Computed values

Formula	Method	d_min(adatom–Ag) at the saddle point of the lowest-energy hopping path [Å]	Height above the topmost atom of the clean surface at the saddle point of the lowest-barrier hop [Å]	net Bader charge at the saddle point of the lowest-energy hopping path [e]	Size of the adatom's Hirshfeld spin moment at the activated state of the easiest hop [μ_B]
single Zr atom adsorbed on Ag(111)	r2SCAN+rVV10	2.73	2.06	0.97	1.84